First-principles data

Within PW91, monoclinic HfTiGeSi$_{3}$ (#5) (-1.2% biaxial strain in the (001) plane) is found to have a DOS within ~0.2 eV of E$_{F}$ of 0.351 states/eV per atom.
hexagonal ordered Ni$_{2}$Ge$_{0.5}$Sn$_{0.5}$ (#187) (at 2.5 GPa) was studied in r²SCAN, where its DOS within ~0.2 eV of E$_{F}$ equals 0.582 states/eV per atom.
Within WC, cubic SrTaO$_{3}$ is found to have a DOS within ~0.2 eV of E$_{F}$ of 0.234 states/eV per atom.
Within GGA-PBEsol, Ba2CaWSe6 (I4/m) (remark: doubtful) is found to have a DOS within ~0.2 eV of E$_{F}$ of 0.191 states/eV per atom.
L21 Ni$_{2}$CuSn (+2.4% uniaxial strain along [111], other dimensions held) was studied in WC, where its DOS within ~0.2 eV of E$_{F}$ equals 0.584 states/eV per atom and its average Fermi velocity equals 5.839 10⁵ m/s.
orthorhombic TiPtSi$_{2}$ (#31) (+2% biaxial strain in the (001) plane) was studied in GGA-PBE, where its DOS within ~0.2 eV of E$_{F}$ equals 0.391 states/eV per atom, its strain energy per atom equals 9.162 meV/atom and its mean biaxial stress (tension positive) equals 4.646 GPa.
orthorhombic FePt (#44) (+5.4% shear strain between [100] and [010]) was studied in GGA-PBEsol, where its DOS within ~0.2 eV of E$_{F}$ equals 0.834 states/eV per atom, its spin polarization P close to the Fermi level equals -37.37 %, its largest atomic spin magnetic moment equals 2.974 Bohr magnetons, its strain energy per atom equals 18.29 meV/atom and its shear component of the stress tensor equals 7.920 GPa. In the lab, unstrained FePt (CuAuI type, P4/mmm) shows an ordered moment of 2.8 μB (for Fe, 300 K, ordered, moment parallel to c, neutron diffraction).
orthorhombic GePbCSn (#25) was studied in r²SCAN, where its DOS within ~0.2 eV of E$_{F}$ equals 0.299 states/eV per atom and its average Fermi velocity equals 6.867 10⁵ m/s.